Simulation summary

BaFe2OS2 in Pmmn by r²SCAN → electron effective mass along the a axis 4.1 mₑ, electron effective mass along [001] 5.6 mₑ, b-axis electron effective mass 15 mₑ
C₁₈H₁₃Br₂Cl in C2, no. 5 by r2SCAN+rVV10 → b-axis electron effective mass 2.4 mₑ, electron effective mass along [001] 20 mₑ
LiTaS3 in C2/m by r²SCAN → effective mass m_n* for electrons 6° away from the a axis 0.83 mₑ, b-axis electron effective mass 0.92 mₑ, electron m* at 6° relative to the a–b plane normal 2.1 mₑ
ZrSeS₂ in P2₁/m, no. 11 by r2SCAN+rVV10 → b-axis electron effective mass 0.36 mₑ, effective mass m_n* for electrons 6° away from the a axis 1.4 mₑ, electron m* at 6° relative to the a–b plane normal 4.0 mₑ
Cu₂CmO₄ in I4₁/a, no. 88 by r²SCAN → electron effective mass in the ab plane 1.6 mₑ, electron effective mass along [001] 1.0 mₑ
BaIr₄Se₈ in C2/m, no. 12 by r²SCAN → effective electron mass at 6° to the c direction 0.60 mₑ, b-axis electron effective mass 1.1 mₑ, effective mass of electrons at an angle of 6° to the normal of the (100) plane 3.3 mₑ
TlPuF₄ in P4/mmm, no. 123 by r²SCAN → electron effective mass in the ab plane 11 mₑ
LiEu₂Al(CN₂)₄ in C2/c, no. 15 by r²SCAN → effective mass of electrons in the [101] direction 0.49 mₑ, effective mass of electrons in the [10−1] direction 1.3 mₑ, b-axis electron effective mass 3.8 mₑ
Zr₃Pd₄Bi₄ in I-42m, no. 121 by r²SCAN → electron effective mass in the ab plane 0.23 mₑ, electron effective mass along [001] 0.94 mₑ
Cs₃Ge₂Br₉ in P3m1, no. 156 by r2SCAN+rVV10 → electron effective mass in the ab plane 0.82 mₑ, electron effective mass along [001] 0.36 mₑ
NH₄FePO₄·H₂O in Pc, no. 7 by r2SCAN+U+rVV10 → effective mass of electrons at an angle of 19° to the normal of the (100) plane 0.71 mₑ, b-axis electron effective mass 0.75 mₑ, effective electron mass at 19° to the c direction 0.90 mₑ
KCu2NbSe4 in Ama2 by r2SCAN+rVV10 → electron effective mass along the a axis 0.98 mₑ, electron effective mass along [001] 1.9 mₑ, b-axis electron effective mass 18 mₑ